crystal; system; method; remark; result
otherwise hydrogen-covered germanium (110) surface; reaction Cl* + H* → HCl(g) (recombinative desorption) at two bonded surface atoms (Ge-Cl and Sn-H), 1.36 nm² supercell; RPBE//r2SCAN+rVV10; not checked against measurements; "E_rxn to fully separated products 0.86 eV; reaction energy ΔE before by-product desorption, products adsorbed 1.01 eV; product desorption energy -0.14 eV"
bare TiN(100); "reaction Mo(NtBu)2(NMe2)2 → C12H29MoN4* + H* (by C-H scission, with the H going to the surface's N; Mo(NtBu)2(NMe2)2 = bis(tert-butylimido)bis(dimethylamido)molybdenum), 1.78 nm² cell"; RPBE//r2SCAN+rVV10; "r2SCAN+rVV10 missed its lab check on barriers; other bonds change too"; "transition-state energy relative to the adsorbed state 1.86 eV; apparent activation energy relative to the separated reactants 2.35 eV"